Simulation summary

Ag5BiTe6 [C2/m] by SCAN+rVV10 → N(E) within ~0.4 eV of EF 0.522 states/eV per atom